monoclinic GaSc2N3 in C2/m by WC (remark: doubtful: it includes the strain energy of another functional's geometry) → enthalpy of formation -1.7 eV atom⁻¹
rock-salt LaO in Fm-3m, +1.5% biaxial strain in the (001) plane by LAK → volume per atom 18 Å^3/atom